r²SCAN+D3(BJ) predicts that monoclinic C₆Br₄O₆Ru₂ (C2/m, No. 12) has a minimum first-shell coordination distance d_min of Ru of 1.879 angstrom and a maximum distance from Ru to its first-shell neighbors of 1.904 angstrom.